{"formula": "hydroxylated (101) surface of α-cristobalite SiO₂, 4.9 OH nm⁻², all single silanols", "case": "reaction O-H* + Si(nPr)Cl3 → O-SiCl3* + C3H8 (first ligand exchange), 1.63 nm² simulation cell", "xc": "transition-state theory on ωB97M-V//r2SCAN+rVV10", "remark": "r2SCAN+rVV10 missed its lab check on barriers", "log10 k (s⁻¹) for barrier crossing from the adsorbed state, 300 °C": -6.0, "log10 k (s⁻¹) for barrier crossing from the adsorbed state, 400 °C": -3.5}
{"formula": "otherwise H-covered Si(001)-2×1", "case": "reaction SiH2CH3* + H* → SiH2* + CH4(g) (elimination from an adsorbed fragment; the group's CH3 leaves with the other site's H) at neighbouring atoms of two dimers in one row (Ge-SiH2CH3 and Ge-H), 2.36 nm² cell", "xc": "transition-state theory on ωB97M-V//r2SCAN+rVV10 with a CCSD(T) cluster correction", "remark": "not checked against measurements", "log10 of k in 1/s for the activated step at a temperature of 400 °C": -7.9, "log10 of k in 1/s for the activated step at a temperature of 600 °C": -3.2, "log10 of k in 1/s for the activated step at a temperature of 800 °C": -0.2, "log10 of k in 1/s for the activated step at a temperature of 1000 °C": 1.8}
{"formula": "clean vicinal Si(001)-2×1 with rebonded SB steps", "case": "reaction AsH3(g) → AsH2* + H* (dissociative adsorption) at two neighbouring rebonded atoms at a step's foot (bare Si and bare Si), 4.73 nm² simulation cell", "xc": "transition-state theory on rev-vdW-DF2//r2SCAN+rVV10", "remark": "r2SCAN+rVV10 missed its lab check on barriers; the steps were kept buckled, though a level form with spins is lower in some methods", "log10 k (s⁻¹) for barrier crossing from the adsorbed state, 800 °C": 11.7, "log10 k (s⁻¹) for barrier crossing from the adsorbed state, 1000 °C": 11.8}